DFT results

crystal & space group & system & method & remark & result & observed \\
\hline
Bi1 O2 Sc2 & I4/mmm, no. 139 & - & SevenNet-0 (machine-learned potential) & - & lowest optical phonon at the zone centre (negative if imaginary) 47.48 cm⁻¹ & - \\
ordered GaAs$_{0.5}$P$_{0.25}$Sb$_{0.25}$ & I-4, no. 82 & - & GGA-PBEsol & - & lowest optical phonon at the zone centre (negative if imaginary) 70.01 cm⁻¹ & - \\
Ba1 In1 Ni1 & P-6m2, no. 187 & - & r2SCAN+rVV10 & - & energy of formation -0.15 eV per atom & - \\
P2 Pb2 Te5 & P-3m1, no. 164 & - & rVV10 & - & energy of formation -0.02 eV per atom & - \\
Na4Hg4TeSe3 & Cm & - & GGA-PBEsol & - & energy of formation -0.53 eV per atom & - \\
Co4 Ni1 & Immm, no. 71 & (100) biaxial strain, ε = +1.2% & HSE06 & - & density of states within about 0.2 eV of the Fermi level 0.252 states/eV per atom; spin polarisation near the Fermi level -5.53 %; largest spin moment on one atom 2.205 μB; energy relative to the unstrained cell -10.41 meV/atom; mean in-plane stress, positive in tension 3.471 GPa & - \\
Hf1 Rh2 Zn1 & Fm-3m, no. 225 & - & LDA & - & volume 14.5 Å³ per atom & - \\
YNiGa2 & R-3m & - & PET-OMat-S (machine-learned potential) & - & energy of formation -0.58 eV per atom & - \\
tetragonal strontium carbide & I4/mmm, no. 139 & - & AM05 & - & calculated band gap 1.46 eV & - \\
Ag1 Ga1 Hf2 & Fm-3m, no. 225 & - & LDA & doubtful: it includes the strain energy of another functional's geometry & energy of formation -0.22 eV per atom & - \\
ZrCo2P2 & I4/mmm & - & HSE06 & - & calculated band gap 0.00 eV & - \\
Pb2Ge2SeTe3 & R-3m & - & r2SCAN+rVV10 & - & hole mass (harmonic mean over directions) 0.066 m_e & - \\
Al5 Ca1 Rh1 & P4/mmm, no. 123 & - & SevenNet-l3i5 (machine-learned potential) & - & elastic constant C44 42.36 GPa; Poisson's ratio (Hill average) 0.304; longitudinal speed of sound in a polycrystal 6.040 km/s; transverse speed of sound in a polycrystal 3.203 km/s; elastic Debye temperature 402.2 K & - \\
Au1 Ca1 Sb1 Sr1 & F-43m, no. 216 & - & r2SCAN+rVV10 & - & mean electron mass 0.16 electron masses & - \\
Mg6 O3 S1 Se2 & P1, no. 1 & (100) biaxial strain, ε = +2% & SevenNet-0 (machine-learned potential) & - & energy relative to the unstrained cell 5.497 meV/atom; mean in-plane stress, positive in tension 2.402 GPa & - \\
zinc hexafluorostannate (ZnSnF$_6$) & R-3, no. 148 & (0001) biaxial strain, ε = +3% & HSE06 & - & calculated band gap 6.32 eV & - \\
Ag1 Al2 Cu1 S2 Se2 & P1, no. 1 & - & HLE17 & - & mean electron mass 0.24 electron masses & - \\
Ru3 Sc2 Sn1 & Cmmm, no. 65 & - & PET-MAD-S 1.6 (machine-learned potential) & - & shear modulus (Hill average) 73.48 GPa; Young's modulus (Hill average) 189.1 GPa; Poisson's ratio (Hill average) 0.287; longitudinal speed of sound in a polycrystal 5.305 km/s; transverse speed of sound in a polycrystal 2.901 km/s; elastic Debye temperature 380.4 K & - \\
Au4 La3 Y3 Zn2 & I4/mmm, no. 139 & - & r²SCAN & - & density of states within about 0.4 eV of the Fermi level 0.712 states/eV per atom; highest zone-centre vibration of the computed cell 149.7 cm⁻¹; energy of mixing from Y3Au2Zn and La3Au2Zn in the P4/mmm structure 25.44 meV/atom & - \\
Ag2 F6 Ga1 Li1 & Fm-3m, no. 225 & - & r²SCAN & - & static permittivity 12.7 & - \\
ordered Al$_{0.5}$In$_{0.5}$P$_{0.25}$As$_{0.25}$Sb$_{0.5}$ & Cm, no. 8 & - & MACE-MPA-0 (machine-learned potential) & without LO-TO splitting & top optical phonon 335 cm⁻¹ & - \\
alpha-cristobalite silica & P4$_1$2$_1$2, no. 92 & (001) biaxial strain, ε = +0.5% & DD-RSH-CAM & - & calculated band gap 10.82 eV & unstrained SiO2 (amorphous): band gap 8.9 eV (approximate) \\
Mo1 O6 Zn3 & R3, no. 146 & - & r²SCAN & - & lowest optical phonon at the zone centre (negative if imaginary) 65.03 cm⁻¹; mean electronic relative permittivity 5.520; long-wavelength refractive index (mean over directions) 2.350; birefringence (extraordinary less ordinary index) -0.101 & - \\
Cd3STe2 & Imm2 & - & r²SCAN & doubtful & static permittivity 10.6 & - \\